DFT results

| formula | space group | system | method | remark | result |
|---|---|---|---|---|---|
| LaCoRhPt₃ | #74 | - | DFT (PBEsol) | not the ground state | cell volume per atom 17.1 Å^3/atom |
| (100)-oriented BaAgBi surface | #129 | d_slab = 12.4 Å | hybrid DFT (HSE06) | - | valence band maximum below the vacuum level 3.32 eV |
| CsNa2F3 | Immm | - | DFT (LDA) | - | electron effective mass 0.57 m_0 |
| (001)-oriented YIrSn surface | #62 | d_slab = 15.9 Å | HSE12s | - | work function 3.37 eV |